LDA predicts that CaK2Br4 (space group #12) has a K0 of 20 GPa.

PBEsol gives Nb3Ti3Ge2Si (space group #189) a K0 of 176 GPa.

PET-OMAD-S (machine-learned potential) predicts that TiRh5Ga4 (space group P4/mmm) has a K0 of 192 GPa.

As measured, Pd4Si (amorphous) has a bulk modulus of 182 GPa (298 K, derived from measured elastic constants). HSE06 predicts that Pd4Si (space group #43) has a K0 of 154 GPa.

MACE-MPA-0 (machine-learned potential) gives PtCoSi2 (space group #4) a K0 of 207 GPa.

PBEsol predicts that ordered CdPbP0.5As1.5 (space group #5) has a K0 of 51 GPa.

PBEsol predicts that Hf5MnFe4 (space group P4/mmm) has a K0 of 184 GPa.

r2SCAN gives AlCoIrHf (space group #119) a K0 of 198 GPa.

SevenNet-0 (machine-learned potential) predicts that Al2SeSTe (space group #9) has a K0 of 20 GPa.

PBEsol predicts that AlLaS3 (space group #167) (remark: doubtful: the cell is unstable against strain in DFT) has a K0 of 88 GPa.

PET-MAD-S 1.6+D3(BJ) (machine-learned potential) gives Ag3Cs3As2 (space group #166) a K0 of 22 GPa.

r2SCAN gives PtCo4Fe (space group #191) a K0 of 200 GPa.